DFT results

r²SCAN+rVV10 run on tetragonal Si3Ge(210) [diamond structure (310)] with a trigonal Ti2O(01-11) overlayer (remark: this method failed a lab check: work of separation) finished: work of separation W_sep = 2.54 J m⁻²
r²SCAN+rVV10 run on trigonal Tm2O2S(0001) with an orthorhombic Ag3PS4(010) overlayer finished: work of separation W_sep = 0.60 J m⁻², closest atomic contact across the interface = 2.37 angstrom, potential step due to the interface dipole = 0.78 eV
r2SCAN run on Pt2Ga3/AlSb(001) interface finished: γ_int = 0.30 J m⁻²
r2SCAN run on NbSn2/InGaP2(110) interface finished: γ_int = 0.87 J m⁻²
r²SCAN+rVV10 run on I-42d CuGaS2(101) on I-42d ZnSnSb2(101) finished: work of separation W_sep = 0.77 J m⁻², closest atomic contact across the interface = 2.36 angstrom, potential step due to the interface dipole = 0.14 eV
r²SCAN+rVV10 run on bixbyite-type In2O3(110) with a TiAl(101) overlayer (remark: the interface didn't stay intact; this method failed its lab check) finished: work of separation W_sep = 3.12 J m⁻², work of adhesion W_ad (at most 2γ_metal) = 3.12 J m⁻², equilibrium contact angle = 58 degrees
HSE06 run on interstitial O at the NiGe(010)/Ge(001) interface, 1.55×10¹⁴ atoms/cm² (remark: another sort of site lies lower; a coarse k-mesh; an idealized interface; the same calculation in r2SCAN failed its lab check) finished: n-type SBH modulation by the interfacial dopant, relative to the undoped contact = -0.05 eV
r²SCAN+rVV10 run on zinc-blende AlSb(111)B with a rhombohedral Fe2O3(0001) overlayer finished: work of separation W_sep = 1.96 J m⁻², closest atomic contact across the interface = 1.76 angstrom, potential step due to the interface dipole = -0.62 eV
r²SCAN+rVV10 run on fcc Ni(110) with an orthorhombic LaYO3(100) overlayer (remark: this method missed its lab check) finished: film's out-of-plane static permittivity = 27.1
r²SCAN+rVV10 run on stannite Cu2CdSnTe4(001) with a tetragonal MgF2(110) overlayer finished: work of separation W_sep = 0.31 J m⁻², closest atomic contact across the interface = 2.28 angstrom, potential step due to the interface dipole = -0.36 eV
r²SCAN+rVV10 with HSE06 band edges run on Pm-3m YB6(111) on P-3m1 HfSe2(0001) (remark: this method failed a lab check: a barrier's change between two metals on one substrate) finished: n-type SBH = 0.19 eV, p-type SBH = 0.81 eV
r2SCAN run on crystalline AlCr on amorphous Al2O3 with 7 O/nm² between them (remark: a learned potential made the glass; this method failed its lab check) finished: effective work function of the metal on the dielectric = 3.656 eV
r2SCAN run on amorphous Ta2O5 on Ge7Sn (remark: a learned potential made the glass; this method failed its lab check) finished: density of the dielectric = 6.855 g cm⁻³, ε_∞ of the gate dielectric = 3.909
a dielectric-dependent hybrid+SOC run on interface of KNbO3 with Bi0.5La0.5ScO3, strained to KNbO3 (001) (remark: this method failed a lab check: barrier for electrons) finished: conduction band offset E_c(Bi0.5La0.5ScO3) − E_c(KNbO3) = 1.679 eV
r²SCAN+rVV10 run on monoclinic SrAl4O7(100) with a CsCl-type ThTe(111) overlayer (remark: this method failed a lab check: work of separation) finished: work of separation W_sep = 1.79 J m⁻²
r²SCAN+rVV10 run on rhombohedral MgPSe3(0001) with a tetragonal Cu2ZnGeSe4(101) overlayer finished: work of separation W_sep = 0.20 J m⁻², closest atomic contact across the interface = 3.38 angstrom, potential step due to the interface dipole = 0.08 eV